Simulation summary

hexagonal SnTi4Hf in P6/mmm by r2SCAN → mean Hf Bader volume 20.2 Å^3, mean Ti Bader volume 15.9 Å^3, mean Sn Bader volume 27.9 Å^3